DFT-r2SCAN predicts that monoclinic Zn2GeF8 (C2/m) has a formation energy per atom of -2.57 eV atom⁻¹.
r2SCAN+rVV10 predicts that tetragonal AgCu2TeSe4 (I-42m) has a formation energy per atom of -0.04 eV atom⁻¹.
DFT-r2SCAN gives monoclinic MnRhIr4 (C2/m) a formation energy per atom of -0.15 eV atom⁻¹.
DFT-r2SCAN gives BaSr (P63/mmc) a formation energy per atom of -0.03 eV atom⁻¹.
r2SCAN+rVV10 gives AgPoBr4 (Cccm) a formation energy per atom of -0.42 eV atom⁻¹.
r2SCAN+rVV10 gives cubic Tl2SbCl6 (Fm-3m) a formation energy per atom of -1.12 eV atom⁻¹.
DFT-r2SCAN predicts that tetragonal Ca2IrPt3Ge4 (P-4m2) has a formation energy per atom of -0.81 eV atom⁻¹.
DFT-r2SCAN predicts that cubic Ta3V3C (Fd-3m) has a formation energy per atom of -0.35 eV atom⁻¹.
DFT-r2SCAN gives CaAu5In (I-4m2) a formation energy per atom of -0.47 eV atom⁻¹.
DFT-r2SCAN predicts that triclinic Ca2MnN3 (P-1) has a formation energy per atom of -0.98 eV atom⁻¹.
DFT-r2SCAN gives CaAg4In8 (I4/mmm) a formation energy per atom of -0.14 eV atom⁻¹.
r2SCAN+rVV10 gives monoclinic YGa3Br6 (P21/c) a formation energy per atom of -1.14 eV atom⁻¹.
DFT-r2SCAN gives tetragonal Ni4Cu3Si (I4/mmm) a formation energy per atom of -0.17 eV atom⁻¹.
r2SCAN+rVV10 predicts that trigonal Mo2TeSe3 (P3m1) has a formation energy per atom of -0.62 eV atom⁻¹.
r2SCAN+U predicts that triclinic NiMn3Cm4O12 (P-1) has a formation energy per atom of -2.79 eV atom⁻¹.
r2SCAN+rVV10 predicts that triclinic C16H15NO2S (P-1) has a formation energy per atom of -0.13 eV atom⁻¹.
DFT-r2SCAN gives rhombohedral K3VO3Se (R3c) a formation energy per atom of -2.15 eV atom⁻¹.
r2SCAN+rVV10 predicts that orthorhombic K3GaSb2 (Ibam) has a formation energy per atom of -0.53 eV atom⁻¹.
r2SCAN+rVV10 gives monoclinic AuGa2Cl8 (C2/m) a formation energy per atom of -1.09 eV atom⁻¹.
r2SCAN+U predicts that triclinic NaPuF5 (P-1) has a formation energy per atom of -3.62 eV atom⁻¹.
DFT-r2SCAN gives orthorhombic Y4MgSn4 (Pnma) a formation energy per atom of -0.80 eV atom⁻¹.
r2SCAN+rVV10 gives triclinic C19H13N3 (P-1) a formation energy per atom of 0.16 eV atom⁻¹.
r2SCAN+rVV10 predicts that Ba5Sb2OS (P4/mmm) has a formation energy per atom of -1.89 eV atom⁻¹.
DFT-r2SCAN gives orthorhombic YNi4Sn (Cmmm) a formation energy per atom of -0.36 eV atom⁻¹.
DFT-r2SCAN predicts that FeNiPt (Cc) has a formation energy per atom of -0.19 eV atom⁻¹.
r2SCAN+rVV10 gives monoclinic Rb3La2SmS6 (C2/m) a formation energy per atom of -2.18 eV atom⁻¹.
DFT-r2SCAN gives monoclinic Ca8Ag2Ga (C2/m) a formation energy per atom of -0.20 eV atom⁻¹.
DFT-r2SCAN gives orthorhombic Ca2Au3Sb (Fmmm) a formation energy per atom of -0.80 eV atom⁻¹.
DFT-r2SCAN gives orthorhombic ZnO (Pbca) a formation energy per atom of -1.60 eV atom⁻¹. As measured, ZnO (wurtzite, P63mc) has a formation enthalpy of -83.17 kcal/mol.
DFT-r2SCAN gives trigonal Nb2V4W3 (P-3m1) a formation energy per atom of -0.02 eV atom⁻¹.
r2SCAN+rVV10 predicts that trigonal Ca2Al2Se5 (P-3m1) has a formation energy per atom of -1.52 eV atom⁻¹.
DFT-r2SCAN gives Y4MgRh5 (P4/mmm) a formation energy per atom of -0.80 eV atom⁻¹.